Simulation summary

At the PBEsol on HSE06 geometries level, a Mg dopant on a Ga site in wurtzite GaN (charge 0, spin 1/2, about C1 symmetry, nucleus: Ga with 4 N at 1.90 to 1.96 Å, 1.9 Å from the atom with the most spin, mean of 2 alike) (remark: may not be the lowest state of this charge; the cell is far too small for this state; not a gapped ground state in this method; the isotropic part lacks core polarization) shows an isotropic ⁶⁹Ga hyperfine coupling a of -16.0 MHz and an axial ⁶⁹Ga hyperfine coupling b (A∥ = a + 2b) of -0.64 MHz.